Calculated properties

When orthorhombic SrSnO3 (space group Pnma) is calculated with G0W0 from r2SCAN, before the exciton, the calculated G0W0 band gap without excitonic effects is 4.08 eV.
When BaBr4K2 (space group I-42d) is calculated with G0W0 from r2SCAN, before the exciton, the calculated G0W0 band gap without excitonic effects is 7.15 eV.
When F5Hg2OTa (space group P1) is calculated with G0W0 from r2SCAN, before the exciton, the calculated G0W0 band gap without excitonic effects is 5.51 eV.
When CaAl2Se4 (space group Cccm) is calculated with G0W0 from r2SCAN, before the exciton, the calculated G0W0 band gap without excitonic effects is 4.54 eV.
We ran G0W0 from r2SCAN, before the exciton on MgSe4SiTl2 (space group Cm) and found that its calculated G0W0 band gap without excitonic effects is 2.62 eV.
When O10P2TiW (space group P4/n) is calculated with G0W0 from r2SCAN, before the exciton, the calculated G0W0 band gap without excitonic effects is 4.81 eV.
We ran G0W0 from r2SCAN, before the exciton on CsNa2PS4 (space group I-42m) and found that its calculated G0W0 band gap without excitonic effects is 4.97 eV.